Calculated properties

DFT-PBE predicts that a neutral Si-on-Ge antisite in SiGe (R-3m) (52-atom cell) has an average nearest-neighbor outward relaxation at the defect site of -0.045 angstrom and a largest atomic shift in the host crystal of 0.046 angstrom. DFT (LDA) gives the (100) surface of YIr2Si2 (I4/mmm) (12.0 Å film) an average DOS within approximately ±0.2 eV of the Fermi level of 0.506 states/eV per atom. DFT-PBEsol predicts that a neutral nickel antisite on the silicon site (Ni_Si) (4-fold site) in NiCoSi4 (R-3m) (24-atom simulation cell) has an average nearest-neighbor outward relaxation at the defect site of 0.066 angstrom and a largest atomic shift in the host crystal of 0.072 angstrom. DFT-PBEsol predicts that the (3 1 1) surface of fcc gold (8.6 Å thick film) has a surface energy of 1.20 J m-2. Experimentally, Au (Fm-3m) has a mean surface energy of 1.4 J/m² (solid-vapor). PET-MAD-S 1.6+D3(BJ) (machine-learned potential) predicts that ordered In0.5Ga0.5S (R3m) has a formation energy per atom of -0.77 eV per atom. DFT-PBEsol predicts that the (11-20) surface of Al2AsBi (R3m) (8.5 Å film) has a surface energy of 0.49 J m-2. DFT-PBEsol predicts that a neutral V-on-Ta antisite in VTaC2 (P4/mmm) (32-atom cell) has an average DOS within approximately ±0.4 eV of the Fermi level of 0.487 states/eV per atom. WC gives ordered Co2Hf0.5Zr0.5Si1.5Ge0.5 (Amm2) a formation energy per atom of -0.73 eV per atom.